DFT results

With r2SCAN, we obtain for an O atom (bonded to 1 Ga and 2 Zn; 3.76 Å from the defect) at interstitial H (charge -1; as a hydroxyl; nearest metals Zn at 2.2 Å, Ga at 2.3 Å, Zn at 2.5 Å, Zn at 2.6 Å and Zn at 2.7 Å) in amorphous gallium zinc oxide with an atomic Ga:Zn ratio of 1:5 (remark: not checked against measurements; a learned potential made the glass; metals trap two of the electrons, and in HSE06 such forms are almost never as stable as charge +1; includes a lasting rearrangement of the glass; without the cell's charged background, about 0.2 eV higher per unit of positive charge; with the core hole its sign may differ) an initial-state O 1s core-level binding energy shift relative to the O average in the defect-free film of -0.61 eV and an initial-state O 1s core-level shift (CLS) from the same atom's binding energy in the pristine structure of -0.41 eV.
Calculations on an O atom (bonded to 3 In and 1 Ga; 2.85 Å from the defect) at an O vacancy (charge 0; the missing O was bonded to 2 In, 1 Ga and 1 Zn; nearest metals Zn at 1.5 Å, In at 1.9 Å, Ga at 2.1 Å, In at 3.0 Å and Ga at 3.6 Å) in a-InGaZnO4 obtained at a quenching rate of 3 K ps⁻¹ with r2SCAN (remark: not checked against measurements; a learned potential made the glass; includes a lasting rearrangement of the glass; with the core hole its sign may differ) yield an initial-state O 1s core-level binding energy shift relative to the O average in the defect-free film of 0.43 eV and an initial-state O 1s core-level shift (CLS) from the same atom's binding energy in the pristine structure of 0.02 eV.
Calculations on an O atom (bonded to 2 In and 1 Ga; to 3 In and 1 Ga without the defect; 3.64 Å from the defect) at interstitial H (charge -1; as a hydroxyl; nearest metals Zn at 2.2 Å, In at 2.4 Å, In at 2.6 Å, In at 2.7 Å and Ga at 3.0 Å) in amorphous indium gallium zinc oxide with an atomic ratio of In:Ga:Zn = 3:1:2 with r2SCAN (remark: not checked against measurements; a learned potential made the glass; metals trap two of the electrons, and in HSE06 such forms are almost never as stable as charge +1; without the cell's charged background, about 0.2 eV higher per unit of positive charge; with the core hole its sign may differ) yield an initial-state O 1s core-level binding energy shift relative to the O average in the defect-free film of -0.48 eV and an initial-state O 1s core-level shift (CLS) from the same atom's binding energy in the pristine structure of -0.47 eV.
Calculations on an O atom (bonded to 2 In, 1 Ga and 1 Zn; 3.84 Å from the defect) at an O vacancy holding one H (charge -1; as H on metal; the missing O was bonded to 3 Ga; nearest metals Ga at 1.6 Å, Ga at 1.8 Å, Ga at 2.1 Å, Ga at 3.4 Å and Ga at 3.6 Å) in amorphous indium gallium zinc oxide with an atomic ratio of In:Ga:Zn = 1:3:2 with r2SCAN (remark: not checked against measurements; a learned potential made the glass; metals trap two of the electrons, and in HSE06 such forms are almost never as stable as charge +1; without the cell's charged background, about 0.2 eV higher per unit of positive charge; with the core hole its sign may differ) yield an initial-state O 1s core-level binding energy shift relative to the O average in the defect-free film of 0.00 eV and an initial-state O 1s core-level shift (CLS) from the same atom's binding energy in the pristine structure of -0.13 eV.
Calculations on an O atom (neighbours Ga at 1.84 Å (which has 4 O), Ga at 1.89 Å (4 O), In at 2.17 Å (5 O); 2.66 Å from the defect) at an O vacancy (charge 0; the missing O was bonded to 3 Ga; nearest metals Ga at 1.6 Å, Ga at 1.6 Å, Ga at 2.4 Å, Ga at 3.2 Å and Zn at 3.4 Å) in amorphous indium gallium zinc oxide with an atomic ratio of In:Ga:Zn = 1:2:1 with r2SCAN (remark: not checked against measurements; a learned potential made the glass; with the core hole its sign may differ) yield an initial-state O 1s core-level binding energy shift relative to the O average in the defect-free film of 0.60 eV and an initial-state O 1s core-level shift (CLS) from the same atom's binding energy in the pristine structure of 0.37 eV.
Calculations on an O atom (bonded to 3 In; 3.09 Å from the defect) at an O vacancy holding two H (charge 0; as two H on metals; the missing O was bonded to 1 In and 2 Ga; nearest metals Ga at 1.8 Å, In at 2.2 Å, Ga at 2.5 Å, Ga at 2.9 Å and Ga at 3.5 Å) in amorphous In-Ga oxide (In:Ga = 3:1) with r2SCAN (remark: not checked against measurements; a learned potential made the glass; with the core hole its sign may differ) yield an initial-state O 1s core-level binding energy shift relative to the O average in the defect-free film of -0.21 eV and an initial-state O 1s core-level shift (CLS) from the same atom's binding energy in the pristine structure of 0.20 eV.
Calculations on an O atom (neighbours Ga at 1.92 Å (which has 5 O), Ga at 1.94 Å (5 O), Zn at 2.03 Å (4 O), In at 2.43 Å (6 O)) in amorphous indium gallium zinc oxide with an atomic ratio of In:Ga:Zn = 2:3:1 (defect-free, quenched sample 1) with r2SCAN (remark: not checked against measurements; a learned potential made the glass) yield an initial-state O 1s core-level binding energy shift relative to the O average in the defect-free film of 0.09 eV.
With r2SCAN, we obtain for an O atom (bonded to 1 In and 3 Zn; 3.10 Å from the defect) at an O vacancy holding two H (charge 0; as two H on metals; the missing O was bonded to 2 In and 2 Zn; nearest metals Zn at 1.9 Å, In at 2.1 Å, In at 2.2 Å, Zn at 3.0 Å and Zn at 3.3 Å) in amorphous indium zinc oxide with an atomic In:Zn ratio of 1:2 (remark: not checked against measurements; a learned potential made the glass; with the core hole its sign may differ) an initial-state O 1s core-level binding energy shift relative to the O average in the defect-free film of 0.58 eV and an initial-state O 1s core-level shift (CLS) from the same atom's binding energy in the pristine structure of 0.04 eV.
With r2SCAN, we obtain for an O atom (bonded to 1 Ga and 3 Zn; 2.77 Å from the defect) at interstitial H (charge -1; as a hydroxyl; nearest metals Ga at 2.4 Å, Zn at 2.4 Å, Zn at 2.7 Å, Zn at 3.1 Å and Zn at 3.2 Å) in amorphous Ga-Zn oxide (Ga:Zn = 1:1) (remark: not checked against measurements; a learned potential made the glass; metals trap two of the electrons, and in HSE06 such forms are almost never as stable as charge +1; includes a lasting rearrangement of the glass; without the cell's charged background, about 0.2 eV higher per unit of positive charge; with the core hole its sign may differ) an initial-state O 1s core-level binding energy shift relative to the O average in the defect-free film of 0.55 eV and an initial-state O 1s core-level shift (CLS) from the same atom's binding energy in the pristine structure of 0.10 eV.
With r2SCAN, we obtain for an O atom (bonded to 2 In, 1 Ga and 1 Zn; 2.32 Å from the defect) at interstitial H (charge -1; as a hydroxyl; nearest metals Ga at 2.3 Å, Zn at 2.4 Å, Zn at 2.5 Å, Zn at 2.5 Å and In at 3.1 Å) in amorphous indium gallium zinc oxide with an atomic ratio of In:Ga:Zn = 1:1:2 (remark: not checked against measurements; a learned potential made the glass; it may ionize in a larger cell; metals trap two of the electrons, and in HSE06 such forms are almost never as stable as charge +1; without the cell's charged background, about 0.2 eV higher per unit of positive charge; with the core hole its sign may differ) an initial-state O 1s core-level binding energy shift relative to the O average in the defect-free film of -0.40 eV and an initial-state O 1s core-level shift (CLS) from the same atom's binding energy in the pristine structure of -0.07 eV.
Calculations on an O atom (bonded to 2 In and 1 Zn; 2.84 Å from the defect) at an O vacancy (charge 0; the missing O was bonded to 3 In and 1 Ga; nearest metals Ga at 1.8 Å, In at 2.0 Å, In at 2.4 Å, In at 2.5 Å and Ga at 3.5 Å) in amorphous indium gallium zinc oxide with an atomic ratio of In:Ga:Zn = 2:1:2 with r2SCAN (remark: not checked against measurements; a learned potential made the glass; with the core hole its sign may differ) yield an initial-state O 1s core-level binding energy shift relative to the O average in the defect-free film of -0.19 eV and an initial-state O 1s core-level shift (CLS) from the same atom's binding energy in the pristine structure of 0.44 eV.
Calculations on an O atom (bonded to 3 Ga; 3.22 Å from the defect) at an O vacancy holding one H (charge -1; as H on metal; the missing O was bonded to 3 Ga; nearest metals Ga at 1.7 Å, Ga at 1.9 Å, Ga at 2.3 Å, Ga at 3.4 Å and Ga at 3.6 Å) in glassy Ga2O3 with r2SCAN (remark: not checked against measurements; a learned potential made the glass; metals trap two of the electrons, and in HSE06 such forms are almost never as stable as charge +1; without the cell's charged background, about 0.2 eV higher per unit of positive charge; with the core hole its sign may differ) yield an initial-state O 1s core-level binding energy shift relative to the O average in the defect-free film of 0.28 eV and an initial-state O 1s core-level shift (CLS) from the same atom's binding energy in the pristine structure of 0.07 eV.
Calculations on an O atom (bonded to 1 In and 2 Zn; 3.30 Å from the defect) at an O vacancy holding one H (charge +1; as H on metal; the missing O was bonded to 1 In, 2 Ga and 1 Zn; nearest metals Ga at 1.8 Å, Zn at 2.0 Å, Ga at 2.3 Å, In at 2.6 Å and In at 3.3 Å) in amorphous indium gallium zinc oxide with an atomic ratio of In:Ga:Zn = 2:1:3 with r2SCAN (remark: not checked against measurements; a learned potential made the glass; without the cell's charged background, about 0.2 eV higher per unit of positive charge; with the core hole its sign may differ) yield an initial-state O 1s core-level binding energy shift relative to the O average in the defect-free film of -0.23 eV and an initial-state O 1s core-level shift (CLS) from the same atom's binding energy in the pristine structure of -0.14 eV.
With r2SCAN, we obtain for an O atom (bonded to 4 In; 3.14 Å from the defect) at interstitial H (charge -1; as H on metal; nearest metals In at 1.8 Å, In at 2.1 Å, In at 2.7 Å, Zn at 3.1 Å and Zn at 3.4 Å) in amorphous In-Zn oxide (In:Zn = 2:1) (remark: not checked against measurements; a learned potential made the glass; usually not the lowest form at this charge; without the cell's charged background, about 0.2 eV higher per unit of positive charge; with the core hole its sign may differ) an initial-state O 1s core-level binding energy shift relative to the O average in the defect-free film of 0.72 eV and an initial-state O 1s core-level shift (CLS) from the same atom's binding energy in the pristine structure of -0.02 eV.
Calculations on an O atom (bonded to 2 In and 1 Zn; to 3 In and 1 Zn without the defect; 3.66 Å from the defect) at interstitial H (charge -1; as a hydroxyl; nearest metals Zn at 2.4 Å, Zn at 2.4 Å, In at 2.5 Å, In at 2.6 Å and Zn at 3.4 Å) in amorphous indium zinc oxide with an atomic In:Zn ratio of 1:3 with r2SCAN (remark: not checked against measurements; a learned potential made the glass; it may ionize in a larger cell; metals trap two of the electrons, and in HSE06 such forms are almost never as stable as charge +1; without the cell's charged background, about 0.2 eV higher per unit of positive charge; with the core hole its sign may differ) yield an initial-state O 1s core-level binding energy shift relative to the O average in the defect-free film of -0.33 eV and an initial-state O 1s core-level shift (CLS) from the same atom's binding energy in the pristine structure of -0.63 eV.
With r2SCAN, we obtain for an O atom (bonded to 1 Ga and 2 Zn; 2.75 Å from the defect) at an O vacancy (charge 0; the missing O was bonded to 4 Zn; nearest metals Zn at 1.5 Å, Zn at 1.5 Å, Zn at 1.8 Å, Ga at 2.9 Å and Zn at 3.0 Å) in amorphous Ga-Zn oxide (Ga:Zn = 1:2) (remark: not checked against measurements; a learned potential made the glass; with the core hole its sign may differ) an initial-state O 1s core-level binding energy shift relative to the O average in the defect-free film of -0.69 eV and an initial-state O 1s core-level shift (CLS) from the same atom's binding energy in the pristine structure of -0.17 eV.
Calculations on an O atom (bonded to 3 In and 1 Zn; 2.41 Å from the defect) at interstitial H (charge -1; as H on metal; nearest metals In at 1.9 Å, In at 1.9 Å, In at 2.5 Å, In at 2.8 Å and Zn at 3.3 Å) in amorphous indium gallium zinc oxide with an atomic ratio of In:Ga:Zn = 5:1:3 with r2SCAN (remark: not checked against measurements; a learned potential made the glass; usually not the lowest form at this charge; without the cell's charged background, about 0.2 eV higher per unit of positive charge; with the core hole its sign may differ) yield an initial-state O 1s core-level binding energy shift relative to the O average in the defect-free film of 0.03 eV and an initial-state O 1s core-level shift (CLS) from the same atom's binding energy in the pristine structure of -0.17 eV.
Calculations on an O atom (neighbours Ga at 1.84 Å (which has 4 O), Ga at 1.88 Å (5 O), In at 2.24 Å (5 O); 3.86 Å from the defect) at an O vacancy (charge +2; the missing O was bonded to 2 In and 1 Ga; nearest metals In at 2.1 Å, In at 2.7 Å, Ga at 3.0 Å, Ga at 3.1 Å and Ga at 3.2 Å) in amorphous indium gallium oxide with an atomic In:Ga ratio of 1:1 with r2SCAN (remark: not checked against measurements; a learned potential made the glass; includes a lasting rearrangement of the glass; without the cell's charged background, about 0.2 eV higher per unit of positive charge; with the core hole its sign may differ) yield an initial-state O 1s core-level binding energy shift relative to the O average in the defect-free film of -0.13 eV and an initial-state O 1s core-level shift (CLS) from the same atom's binding energy in the pristine structure of -0.51 eV.
With r2SCAN, we obtain for an O atom (bonded to 1 In and 3 Zn; 3.41 Å from the defect) at an O vacancy (charge 0; the missing O was bonded to 4 Zn; nearest metals Zn at 1.7 Å, Zn at 1.9 Å, Zn at 1.9 Å, Zn at 3.0 Å and In at 3.4 Å) in amorphous indium gallium zinc oxide with an atomic ratio of In:Ga:Zn = 1:1:4 (remark: not checked against measurements; a learned potential made the glass; with the core hole its sign may differ) an initial-state O 1s core-level binding energy shift relative to the O average in the defect-free film of -0.04 eV and an initial-state O 1s core-level shift (CLS) from the same atom's binding energy in the pristine structure of -0.18 eV.
With r2SCAN, we obtain for an O atom (neighbours In at 2.05 Å (which has 5 O), In at 2.09 Å (5 O), In at 2.17 Å (5 O); 2.78 Å from the defect) at an O vacancy (charge +2; the missing O was bonded to 4 In; nearest metals In at 2.1 Å, In at 2.2 Å, In at 2.9 Å, In at 3.0 Å and In at 3.9 Å) in glassy In2O3 (remark: not checked against measurements; a learned potential made the glass; without the cell's charged background, about 0.2 eV higher per unit of positive charge; with the core hole its sign may differ) an initial-state O 1s core-level binding energy shift relative to the O average in the defect-free film of 0.62 eV and an initial-state O 1s core-level shift (CLS) from the same atom's binding energy in the pristine structure of 0.54 eV.
With r2SCAN, we obtain for an O atom (bonded to 3 Ga; 2.78 Å from the defect) at interstitial H (charge -1; as H on metal; nearest metals Ga at 1.6 Å, Ga at 1.9 Å, Ga at 2.6 Å, Zn at 2.7 Å and Zn at 3.2 Å) in amorphous gallium zinc oxide with an atomic Ga:Zn ratio of 2:1 (remark: not checked against measurements; a learned potential made the glass; usually not the lowest form at this charge; without the cell's charged background, about 0.2 eV higher per unit of positive charge; with the core hole its sign may differ) an initial-state O 1s core-level binding energy shift relative to the O average in the defect-free film of 0.04 eV and an initial-state O 1s core-level shift (CLS) from the same atom's binding energy in the pristine structure of -0.23 eV.